* TiO₂ (anatase), (1 0 0) facet, 7.6 Å film: DFT-PBE avg. NN distance r_NN 1.863 Å, slab thickness d between the centres of the outermost atoms 5.938 Å, minimum atomic pair distance r_min 1.795 Å
* orthorhombic Ga₃As₂Sb in Imm2, no. 44, (0 1 0) facet, 12.4 Å film: DFT-PBEsol ionization potential 4.6 eV
* rhombohedral Pb₅S₃SeTe in R3m, no. 160, Bi substituting for Pb (site 1 of 5), 1 in 20: DFT-PBEsol substitutional energy 0.8 eV
* eta-AuSn₄ in Ccce, no. 68, (0 0 1) facet, 6.5 Å film: DFT-PBEsol E_vac − E_F 4.1 eV
* TiCu2, (001) film, about 9 Å thick (on the ordered crystal's own axes), with Si for the outermost Cu: DFT (LDA) E_vac − E_F 3.7 eV
* rhombohedral HfSn in R3̄m, no. 166: DFT-PBEsol calculated band gap E_g 0.0 eV
* rutile GeO₂, (0 0 1) facet, 4.3 Å film: PBEsol+D3(BJ) (remark: doubtful: it includes the strain energy of another functional's geometry) E_surf 2.7 J m⁻²
* MoSe2, sheet, under +0.5% of biaxial strain in its plane: DFT-PBEsol ionization potential 5.4 eV
* SiGeS₂Se₂, Sb substituting for Ge in a sheet, 25% Sb: WC density of electronic states g(E) within roughly 0.4 eV on either side of the Fermi level 0.139 states/eV per atom
* 2H-SnS₂ in P3̄m1, no. 164, atomically thin sheet, 3 layers: DFT-r2SCAN calculated band gap E_g 1.6 eV [experiment: SnS2 (P-3m1): band gap = 2.27 eV (monolayer)]
* trigonal AgBiAsI in P3m1, no. 156, (112̄0) facet, 4.3 Å film: DFT-PBE ionization potential 4.9 eV
* BaSrHf2O6 in I-42m, (100) surface, 11.6 Å film: DFT-PBEsol avg. NN distance r_NN 2.127 Å, slab thickness d between the centres of the outermost atoms 10.69 Å, minimum atomic pair distance r_min 1.920 Å